When the (010) surface of BaTeI (Immm) (16.2 Å film) is calculated with SevenNet-0 (machine-learned potential), the surface formation energy is 0.1 J/m2.
We ran HSE06+D3 on a sheet of GaAlS3 (Cmc21) (2 layers) and found that its electron affinity is 3.5 eV.
When the Ru2CuAl3 (010) surface (Cmmm, orthorhombic) (12.5 Å film) is calculated with r2SCAN meta-GGA, the work function is 4.8 eV.
We ran r2SCAN+rVV10 on the neutral v_Zn defect in ZnSi3O7 (Cc, monoclinic) (44-atom cell) and found that its net spin magnetic moment per cell is 2 μB and its largest atomic spin magnetic moment is 0.693 μB.